Computed values

TPSS gives Mn2CoNi (space group P4/mmm) an electronic DOS in a window of about ±0.2 eV centered on the Fermi energy of 0.708 states/eV per atom, a Fermi velocity averaged over the Fermi surface of 2.592 10⁵ m/s, a spin polarisation of the electronic states near the Fermi level of 54.91 % and a max. atomic spin moment ms of 3.253 μB.
PBE+D2 predicts that NiScO3 (space group P4mm) (at 4.5 GPa) has an electronic DOS in a window of about ±0.2 eV centered on the Fermi energy of 0.275 states/eV per atom.
GGA-PBEsol predicts that ordered Hf0.6Zr0.4C (space group R-3m) (+1.8% shear strain between [0001] and [1-100]) has an electronic DOS in a window of about ±0.2 eV centered on the Fermi energy of 0.146 states/eV per atom, an E_strain of 2.437 meV atom⁻¹ and a shear stress component of 3.530 GPa.
LDA predicts that TiCuO2 (space group R-3m) has an electronic DOS in a window of about ±0.2 eV centered on the Fermi energy of 0.519 states/eV per atom and a Fermi velocity averaged over the Fermi surface of 3.285 10⁵ m/s.
GGA-PBE predicts that VTi (space group Cmmm) has an electronic DOS in a window of about ±0.2 eV centered on the Fermi energy of 2.078 states/eV per atom, a Fermi velocity averaged over the Fermi surface of 2.945 10⁵ m/s and an energy relative to the P-6m2 phase of -81.00 meV atom⁻¹.
GGA-PBEsol predicts that TiYGe (space group P4/nmm) (+2.4% biaxial strain in the (001) plane) has an electronic DOS in a window of about ±0.2 eV centered on the Fermi energy of 1.056 states/eV per atom, an E_strain of 12.68 meV atom⁻¹ and an avg. in-plane stress (+ = tension) of 4.288 GPa.
GGA-PBEsol gives antiperovskite Co3MgC (remark: doubtful) an electronic DOS in a window of about ±0.2 eV centered on the Fermi energy of 0.737 states/eV per atom and a spin polarisation of the electronic states near the Fermi level of -52.47 %.
LAK predicts that ilmenite FeTiO3 has an electronic DOS in a window of about ±0.2 eV centered on the Fermi energy of 0.184 states/eV per atom, a spin polarisation of the electronic states near the Fermi level of -100 % and a max. atomic spin moment ms of 3.758 μB. When it is measured, the ordered moment is 4 μB (ilmenite, for Fe).
RPBE predicts that Al3Co3Ti2 (space group P-4m2) (+1.5% biaxial strain in the (001) plane) has an electronic DOS in a window of about ±0.2 eV centered on the Fermi energy of 0.977 states/eV per atom.
r2SCAN+rVV10 gives WReS2Se2 (space group P-6m2) (+2.25% biaxial strain in the (0001) plane, other dimensions held) an electronic DOS in a window of about ±0.2 eV centered on the Fermi energy of 0.612 states/eV per atom, an E_strain of 10.48 meV atom⁻¹ and an avg. in-plane stress (+ = tension) of 3.391 GPa.
GGA-PBE predicts that Na6GeS (space group P-6m2) has an electronic DOS in a window of about ±0.2 eV centered on the Fermi energy of 0.270 states/eV per atom.
GGA-PBEsol predicts that L12 Pt3Pd (+1.2% shear strain between [110] and [001]) has an electronic DOS in a window of about ±0.2 eV centered on the Fermi energy of 1.885 states/eV per atom.
GGA-PBEsol predicts that ZnZrO3 (space group Pm-3m) (at 6 GPa) (remark: doubtful) has an electronic DOS in a window of about ±0.2 eV centered on the Fermi energy of 0.224 states/eV per atom.
PBE+D3(BJ) predicts that PtSSe (space group C2/m) (remark: doubtful) has an electronic DOS in a window of about ±0.2 eV centered on the Fermi energy of 0.137 states/eV per atom.
GGA-PBE gives Ge3C (space group P-4m2) (-1.2% biaxial strain in the (110) plane) an electronic DOS in a window of about ±0.2 eV centered on the Fermi energy of 0.059 states/eV per atom.
MS2 gives Zr2LiS4 (space group C2/m) (-3.6% biaxial strain in the (100) plane) an electronic DOS in a window of about ±0.2 eV centered on the Fermi energy of 0.281 states/eV per atom.
GGA-PBE gives BeHg2Zn2O5 (space group C2/m) an electronic DOS in a window of about ±0.2 eV centered on the Fermi energy of 0.157 states/eV per atom.
GGA-PBEsol predicts that NbSnS4 (space group P2/m) (-2.25% uniaxial strain along [010]) has an electronic DOS in a window of about ±0.2 eV centered on the Fermi energy of 0.402 states/eV per atom.
GGA-PBE gives TaWN2 (space group P-6m2) an electronic DOS in a window of about ±0.2 eV centered on the Fermi energy of 0.413 states/eV per atom and a Fermi velocity averaged over the Fermi surface of 5.478 10⁵ m/s.
GGA-PBE predicts that tellurium (space group Pm-3m) (+4.5% shear strain between [110] and [001]) (remark: doubtful: the differences between the cells may be largely numerical noise or rounding) has an electronic DOS in a window of about ±0.2 eV centered on the Fermi energy of 0.599 states/eV per atom.
GGA-PBEsol gives hexagonal YPdAl (space group P-62m) (-3% biaxial strain in the (11-20) plane, other dimensions held) an electronic DOS in a window of about ±0.2 eV centered on the Fermi energy of 0.698 states/eV per atom.
LDA predicts that GaZnHgSb2 (space group P2/m) has an electronic DOS in a window of about ±0.2 eV centered on the Fermi energy of 0.388 states/eV per atom.
GGA-PBE predicts that CdHgSTe (space group P4/mmm) (at 4.5 GPa) has an electronic DOS in a window of about ±0.2 eV centered on the Fermi energy of 0.281 states/eV per atom and a Fermi velocity averaged over the Fermi surface of 7.353 10⁵ m/s.
GGA-PBE gives HfZr2Nb2N5 (space group Cm) (+3% uniaxial strain along [010]) an electronic DOS in a window of about ±0.2 eV centered on the Fermi energy of 0.322 states/eV per atom.